Calculated properties

rVV10 predicts that the V_Se⁰ defect (site 2 of 4) in NbWMo2Se8 [Imm2] (24-atom supercell) (remark: doubtful: the cell's symmetry or starting geometry may have kept it from a lower structure) has a density of states within about 0.4 eV of the Fermi energy of 0.421 states/eV per atom.
HISS gives ScAu4 [C2/m] (remark: doubtful: the average over energy may be far from the value at the Fermi level itself, and can even change the other way) a density of states within about 0.4 eV of the Fermi energy of 0.220 states/eV per atom.
r2SCAN predicts that the Li_Ir defect in IrAl3 [P63/mmc] (5.56% Li substitution) has a density of states within about 0.4 eV of the Fermi energy of 0.201 states/eV per atom.
HSE06 predicts that the Pt_Cu defect (next to 2 Al, 8 Cu and 2 Ni) in NiCu6Al [P4/mmm] (1/24 substitution) has a density of states within about 0.4 eV of the Fermi energy of 0.274 states/eV per atom.
r²SCAN+rVV10 gives the Fe_V defect (6-fold site) in Mo2V2STe7 [P3m1] (1/6 substitution) a density of states within about 0.4 eV of the Fermi energy of 0.401 states/eV per atom, a spin polarisation in the vicinity of the Fermi level of 24.66 %, a net spin magnetization integrated over the cell of 8.626 μB and a maximum spin magnetic moment on a single atom of 2.710 μB.
HSE03 predicts that AgAl [P3m1] has a density of states within about 0.4 eV of the Fermi energy of 0.278 states/eV per atom.
HISS predicts that ZrPtPdIn [F-43m] has a density of states within about 0.4 eV of the Fermi energy of 0.430 states/eV per atom.
PBEsol predicts that the Pt_Y⁰ defect in Y2Pt3AgGe4 [P-4m2] (30-atom supercell) has a density of states within about 0.4 eV of the Fermi energy of 0.421 states/eV per atom.
HSE06 predicts that the V_Ag⁰ defect (site 4 of 5) in PtAg15 [P-6m2] (32-atom supercell) has a density of states within about 0.4 eV of the Fermi energy of 0.250 states/eV per atom.
LDA predicts that YMnGe [Pnma] has a density of states within about 0.4 eV of the Fermi energy of 0.856 states/eV per atom and a maximum spin magnetic moment on a single atom of 2.767 μB.
BEEF-vdW gives the V_Ni⁰ defect (next to 8 Ni and 4 Ta) in TaNi6In [P4/mmm] (32-atom supercell) (remark: doubtful: the average over energy may be far from the value at the Fermi level itself, and can even change the other way) a density of states within about 0.4 eV of the Fermi energy of 0.420 states/eV per atom.
HSE06+D3(BJ) gives the V_W⁰ defect (site 1 of 2) in NbW2MoSe8 [Cm] (24-atom supercell) a density of states within about 0.4 eV of the Fermi energy of 0.049 states/eV per atom.
r2SCAN predicts that a neutral Al-on-Ga antisite in InGa2AlAs4 [C2/m] (32-atom cell) has a density of states within about 0.4 eV of the Fermi energy of 0.336 states/eV per atom.
HSE06 gives the P_Bi defect (site 2 of 2) in Ba8Bi5Te [I-4] (1/10 substitution) a density of states within about 0.4 eV of the Fermi energy of 0.585 states/eV per atom.
optB88-vdW predicts that Ag4Pd2InSb [Immm] has a density of states within about 0.4 eV of the Fermi energy of 0.363 states/eV per atom.
optB86b-vdW predicts that Ti2Nb4Ni9 [Cm] has a density of states within about 0.4 eV of the Fermi energy of 0.989 states/eV per atom.